HSE06+D3(BJ) gives an O vacancy with added N near the interface of amorphous HfO2 on monolayer WSe2 (at a depth of 2.0 Å in amorphous HfO2 from interface 1) (remark: one site in one model; one charge is only metastable; this method missed its lab check) a CTL (0/-1) referenced to the VBM of single-layer WSe2 of -0.19 eV.
HISS gives an O dangling bond (backed by one Al) near the interface of amorphous Al2O3 on monolayer WSe2 (1.0 Å into the amorphous Al2O3 from interface 2) (remark: one site in one model; one charge is only metastable; not converged with the cell's size; the same calculation in HSE06 missed its lab check) a CTL (+1/0) referenced to the VBM of single-layer WSe2 of -0.04 eV.